First-principles data

C2CrMoTaV in Pm (1 + 1 superlattice) was studied in PET-OMat-S (machine-learned potential), where its bulk modulus B0 equals 256 GPa.
A15 SiW3 in Pm-3n was studied in r2SCAN+D3(BJ)-ATM+SOC, where its D(E) averaged from about 0.4 eV below to about 0.4 eV above EF equals 0.417 states/eV per atom.
Within DFT-PBEsol, NiPt2Zr3 in P21/m is found to have a D(E) averaged from about 0.4 eV below to about 0.4 eV above EF of 0.752 states/eV per atom.
Within DFT (LDA), IrO3Sr in Cmcm (remark: doubtful: it includes the strain energy of another functional's geometry) is found to have a formation energy of -2.04 eV per atom.
Within hybrid DFT (HSE06), Cr2Te4Ti in C2/m is found to have a net spin moment of 1.14 μB/atom.
Within DFT-PBEsol, CoRu2Sb in P4/mmm (remark: not the ground state) is found to have a D(E) averaged from about 0.4 eV below to about 0.4 eV above EF of 1.402 states/eV per atom, a near-EF spin polarization of -33.76 % and a largest on-site spin moment of 1.238 Bohr magnetons.
Within DFT (r2SCAN), CrTi2 in I4/mmm is found to have a theoretical energy gap of 0.00 eV.
MoS2 in R-3m was studied in RPA@r2SCAN, where its formation energy equals -0.75 eV per atom. In the lab, MoS2 (P63/mmc) shows a formation enthalpy of -276.1 kJ/mol, or -0.9539 eV/atom (single crystal, 298 K).